Computed values

Ba6Mg7 (R-3m) was studied in r²SCAN, where its minimum Mg–Mg interatomic distance equals 3.22 angstrom, its minimum barium–magnesium bond distance d<sub>min</sub> equals 3.74 angstrom and its minimum Ba–Ba interatomic distance equals 3.87 angstrom.
MgPdIn<sub>2</sub> (Cmcm, No. 63) was studied in r²SCAN, where its minimum palladium–indium bond distance d<sub>min</sub> equals 2.75 angstrom and its minimum magnesium–palladium bond distance d<sub>min</sub> equals 2.81 angstrom.
YCo<sub>2</sub>Si<sub>4</sub> (Pnma, No. 62) was studied in r²SCAN, where its bare intraband plasma frequency ħω_p equals 3.23 eV, its lowest principal unscreened plasma frequency equals 1.61 eV, its energy of the lowest plasmon mode equals 19.06 eV, its solar absorptance of an opaque sample equals 50 %, its fraction of daylight transmitted by a 10-nm-thick film equals 19 % and its width of the photon-energy range with hyperbolic dispersion equals 0.00 eV.
Within r²SCAN, Ti<sub>3</sub>Ru<sub>2</sub>Sn<sub>3</sub> (P-62m, No. 189) (remark: metallic, and in good metals electrons carry most of the heat) is found to have a bulk-to-shear modulus ratio of 2.13, a longitudinal wave velocity of 5.30 km s⁻¹, a transverse sound velocity of 2.85 km s⁻¹, a Debye sound velocity v<sub>D</sub> of 3.18 km s⁻¹, a Debye temperature T<sub>D</sub> of 363 K and a minimum phonon thermal conductivity of 0.90 W/m·K.
Within HSE06, BaSrZnS<sub>3</sub> (Pnma, No. 62) is found to have a calculated energy band gap of 3.1 eV.
Within r²SCAN+U, Ba<sub>2</sub>Co<sub>2</sub>F<sub>11</sub> (P3<sub>2</sub>, No. 145) is found to have an E(VB) − E(VB−1) in the spin channel of the valence-band maximum of 0.00 eV and an energy separation between the spin-up and spin-down valence-band maxima of 0.15 eV.
Within r²SCAN, BaAg<sub>2</sub>In<sub>4</sub> (Cmmm, No. 65) is found to have a wavelength at the reflectance minimum of 390 nm and a reflectivity at the bottom of the spectral dip of 71 %.
Within r²SCAN shifted to the HSE06 gap, CaLuIO<sub>6</sub> (P-31c, No. 163) is found to have an energy at which direct absorption first reaches 1 per micrometre of 4.97 eV, a calculated absorption onset relative to the band gap of 0.39 eV, an energy at which direct absorption first reaches 10 per micrometre of 5.46 eV, a linear absorption coefficient (direct transitions, 589 nm) of 0.00 per μm and an ideal solar cell efficiency for a 0.5 μm thick absorber with direct absorption only of 0.0 %.